Computed values

ordered In₀.₅Ga₀.₅Cu [#123]
functional: HISS
near-Fermi-level density of states (DOS, window half-width ≈ 0.4 eV): 0.252 states/eV per atom

La2MnAuN [P4/mmm]
functional: r2SCAN meta-GGA
near-Fermi-level density of states (DOS, window half-width ≈ 0.4 eV): 0.648 states/eV per atom
spin polarisation in the vicinity of the Fermi level: -8.03 %
largest atomic spin magnetic moment: 3.431 μB

Nb4AlC3 [P63/mmc], O substituting for C (site 1 of 2), 4.17% O
functional: r²SCAN+SOC
near-Fermi-level density of states (DOS, window half-width ≈ 0.4 eV): 0.336 states/eV per atom

HfNb3Mo2N6 [P3m1]
functional: GGA-PBEsol
near-Fermi-level density of states (DOS, window half-width ≈ 0.4 eV): 0.404 states/eV per atom